Calculations on YAl4BN6 [P3m1] (at 3 GPa) with DFT-PBE yield a lattice parameter a of 3.130 angstrom, a unit-cell parameter c of 15.35 angstrom, a crystal density of 3.719 g cm⁻³, an average nearest-neighbor distance of 1.845 angstrom, a shortest B–neighbor distance in the first coordination shell of 1.501 angstrom and a first-shell B bond distance (max.) of 1.501 angstrom.